compound	case	functional	remark	out-of-plane IR intensity per cell [km/mol]
Si(001)-2×1 surface without adsorbates	band of the Ge-H stretch of GeH bonded to three Si (one mode per cell) at the reacting site after the step SiH4(g) → SiH3* + H* (at neighbouring atoms of two dimers in one row (bare Ge and bare Ge)), A_cell = 2.4 nm²	GGA-PBEsol	not checked against measurements; the product may have lower forms	15
amorphous SiO2 with 4.1 OH/nm²	band of the bend of CH bonded to two C (the 6th highest in wavenumber of 6 such; one mode per cell) at the reacting site after the step O-H* + SiPh(OMe)3 → O-SiPh(OMe)2* + MeOH, A_cell = 1.5 nm²	GGA-PBEsol	not checked against measurements; one small patch, and a learned potential made the glass; the product may have lower forms	1.2